Computed values

Ra2CuO2Cl (space group R-3m) by BSE on r2SCAN => O K-edge linear dichroism 1.39 Mb, E_CBM − E_peak for the first O K-edge XANES peak (BSE) 1.2 eV
Li3Zn2SbO6 (space group C2/m) by DD-r2SCANH with spin-orbit coupling => calculated E_g 6.0 eV